Calculated properties

According to DFT (r2SCAN), ordered CoGa0.5Al0.5 (P-6m2, #187) has a maximum local magnetic moment of 1.52 Bohr magnetons, a magnetic polarization J of 0.00 T, an abs(P(E_F)) of 0.00 % and an energy advantage of parallel spin alignment over the best alternative arrangement of -27.9 meV per magnetic atom. At the DFT (r2SCAN) level, NiMgLaN3 (Cm, #8) shows a maximum local magnetic moment of 0.79 Bohr magnetons, a magnetic polarization J of 0.13 T, an abs(P(E_F)) of 100 % and an energy advantage of parallel spin alignment over the best alternative arrangement of 6 meV per magnetic atom.